Simulation summary

DFT-r2SCAN predicts that Fr1 O2 Tb1 in #194 has an electron effective mass of 0.42 m_e.
r2SCAN+U predicts that Co1 Mg1 O7 P2 in #2 has a maximum sphere-projected spin moment of 2.59 μB.
DFT-r2SCAN predicts that In2 Rh3 V1 in #123 has an elastic constant C11 of 277 GPa, an elastic constant C12 of 107 GPa, an elastic constant C13 of 166 GPa, an elastic constant C33 of 229 GPa, an elastic constant C44 of 92.8 GPa and an elastic constant C66 of 70.1 GPa.
r2SCAN+rVV10 gives C6H5FN2O in #14 a mean net atomic charge of C from Bader analysis of 0.40 e, a mean net atomic charge of H from Bader analysis of 0.21 e, a mean net atomic charge of O from Bader analysis of -0.78 e, a mean net atomic charge of N from Bader analysis of -0.98 e and a mean net atomic charge of F from Bader analysis of -0.69 e.
r2SCAN+rVV10 predicts that Ba1 Rb1 Sb1 in #194 has a ΔE(VB1–VB2) of 1.06 eV.
DFT-r2SCAN gives Cu1 La1 O5 Sr1 Tl1 in #99 a distance to the convex hull of 3 meV atom⁻¹, an E_coh per atom of 5.00 eV per atom, a mass density of 7.58 g/cc and a heat of formation with spin-orbit effects included of -2.116 eV per atom.
DFT-r2SCAN gives Sc4TiAl5 in P4/mmm an enthalpy of formation of -0.4 eV per atom.
DFT-r2SCAN gives In1 Pd5 Sc4 in #123 a shear modulus of elasticity of 38.4 GPa, a Young modulus of 104 GPa, a Poisson's ratio of 0.36, a mass density of 7.72 g/cc, a bulk modulus of 123 GPa and an elastic anisotropy index Aᵁ of 0.33.
r2SCAN+rVV10 gives Bi3 Br4 Eu1 O4 in #99 a saturation magnetisation μ_0M_s of 0.28 T and a DOS spin polarization at EF of 94 %.
DFT-r2SCAN predicts that Au4 Mg2 Ni1 in #139 has an unscreened Drude plasma energy of 4.08 eV, a lowest principal unscreened plasma frequency of 3.45 eV, a position of the lowest plasmon resonance of 8.73 eV, a negative of the ratio of the real to the imaginary part of the permittivity at 633 nm of 0.40, a solar-weighted absorptance of an optically thick sample of 31 % and a luminous transmittance of a 10 nm thick film of 18 %.
DFT-r2SCAN gives Au1 Mn1 in #123 a reflectance trough wavelength of 480 nm and a reflectance at the local minimum of the reflection spectrum of 42 %.
DFT-HSE06 predicts that C30H18N4O6 in #1 has a calculated lowest direct bandgap of 2.68 eV and a calculated electronic band gap Eg with SOC included of 2.64 eV.
r2SCAN+U gives Cs3 F6 Mo1 in #139 a saturation magnetisation μ_0M_s of 0.15 T.
DFT-r2SCAN gives La1 Ni1 Si2 Tc1 in #119 an intensity reflection coefficient at 450 nm of 41 %, an intensity reflection coefficient at 550 nm of 42 %, an intensity reflection coefficient at 633 nm of 54 % and an intensity reflection coefficient at 650 nm of 55 %.
DFT-r2SCAN predicts that Ba7 Br2 H12 in #174 has an in-plane (ab) electron effective mass of 6.1 m_e and a me*[001] of 0.70 m_e.
DFT-r2SCAN gives Cu4 Ge4 Sc1 Y2 in #71 an enthalpy of formation of -0.7 eV per atom.
DFT-r2SCAN predicts that Fe1 Si2 Y1 in #11 has a mean net atomic charge of Y from Bader analysis of 1.66 e, a mean net atomic charge of Fe from Bader analysis of -0.67 e and a mean net atomic charge of Si from Bader analysis of -0.49 e.
DFT-r2SCAN gives CmIrH6 in #166 a net magnetic moment of 0.00 μB per formula unit.
DFT-r2SCAN gives Ge6 Nb1 Zr2 in #21 a nearest-neighbour Ge–Ge distance of 2.71 Å, a distance between the nearest niobium and germanium atoms of 2.72 Å and a distance between the nearest zirconium and germanium atoms of 2.75 Å.
DFT-r2SCAN predicts that Ag2 Al1 Sr1 in #166 has an ε2 at 0.5 eV excluding the intraband (Drude) term of 20, an ε2 at 0.75 eV excluding the intraband (Drude) term of 13, an ε2 at 1 eV excluding the intraband (Drude) term of 17, an ε2 at 1.25 eV excluding the intraband (Drude) term of 16, an ε2 at 1.5 eV excluding the intraband (Drude) term of 8.6 and an ε2 at 2 eV excluding the intraband (Drude) term of 4.2.
DFT-r2SCAN gives Pt2 Ta3 V3 in #155 a volume of 16 Å³ per atom.
DFT-r2SCAN predicts that Mn3 Ni1 Pt12 in #123 has a Mn 3d partial density of states at the Fermi level per eV per Mn atom of 0.22, a Ni 3d partial density of states at the Fermi level per eV per Ni atom of 1.59 and a Pt 5d partial density of states at the Fermi level per eV per Pt atom of 0.81.
DFT-r2SCAN gives Au4 Ga2 Mg1 Y1 in #166 an Y 4d orbital occupancy per atom of 2.1, a band center ε_4d − EF of occupied Y states of -2.81 eV, an Au 5d orbital occupancy per atom of 9.7, a band center ε_5d − EF of occupied Au states of -5.12 eV, a Ga 4s orbital occupancy per atom of 1.4 and a band center ε_4s − EF of occupied Ga states of -6.58 eV.
DFT-r2SCAN predicts that FeNi5 in C2/m has a density of states at the Fermi energy of 0.87 per eV per atom.
DFT-r2SCAN gives Hf1 Nb4 Ta5 in #123 a Hf 5d orbital occupancy per atom of 3.0, a band center ε_5d − EF of occupied Hf states of -1.56 eV, a Ta 5d orbital occupancy per atom of 4.0, a band center ε_5d − EF of occupied Ta states of -1.63 eV, a Nb 4d orbital occupancy per atom of 4.3 and a band center ε_4d − EF of occupied Nb states of -1.72 eV.
DFT-r2SCAN predicts that MgHfAu6 in C2/m has a nearest-neighbour Au–Au distance of 2.90 Å, a distance between the nearest hafnium and gold atoms of 2.91 Å and a distance between the nearest magnesium and gold atoms of 2.92 Å.
DFT-HSE06 gives Ag12 O7 Te1 in #148 a calculated electronic band gap Eg with SOC included of 0.00 eV.
DFT-r2SCAN predicts that V4WRu3 in Pmmm has a saturation magnetisation μ_0M_s of 0.14 T and a DOS spin polarization at EF of 62 %.
DFT-r2SCAN gives MgAuF5 in P-1 a distance between the nearest magnesium and fluorine atoms of 1.90 Å and a distance between the nearest gold and fluorine atoms of 1.93 Å.
DFT-r2SCAN predicts that InVO2(SeO3)2 in Pm has an electric field gradient Vzz at In of 7.60 ×10²¹ V/m², an EFG asymmetry parameter η at the In site of 0.75, an absolute value of the nuclear quadrupole coupling constant of indium of 142 MHz, a highest In NQR frequency of 22.5 MHz, an electric field gradient Vzz at V of -6.71 ×10²¹ V/m² and an EFG asymmetry parameter η at the V site of 0.69.
DFT-r2SCAN predicts that Hf1 Rh3 Ti2 in #123 has a resistivity × MFP, worst axis of 24.3 ×10⁻¹⁶ Ω m².
DFT-r2SCAN predicts that Mn1 Zn6 in #166 has a maximum sphere-projected spin moment of 3.66 μB.